DFT results

ωB97M-V/SMD//B3LYP-D4 with no outer waters gives aqueous [CdF2(OH)(H2O)]⁻ (distorted tetrahedral, singlet) a Cd–F Wiberg bond index of 0.16, a bond order between cadmium and coordinated OH⁻ from Wiberg analysis of 0.27 and a Cd–OH2 Wiberg bond index of 0.08.